Mn4Al3 in I4/mmm (no spin) was studied in r²SCAN, where its density ρ equals 6.07 g/cm³, its cohesive energy of the solid equals 3.35 eV atom⁻¹ and its DOS at E_F equals 0.917 per eV per atom.